DFT results

Task: estimate the r²SCAN0 result for Ga2ScInO6 in R3 (remark: doubtful: it includes the strain energy of another functional's geometry).
Answer: ΔH_mix relative to GaInO3 (R-3) and GaScO3 (R-3) 2.067 meV atom⁻¹